Computed values

r²SCAN+rVV10 run on orthorhombic BrCl₂ [Cmce, #64] finished: average volume per atom = 28 Å3/atom
r²SCAN, from the optical spectrum run on tetragonal RhO₂ [P4₂/mnm, #136] finished: free-carrier plasma energy = 3.11 eV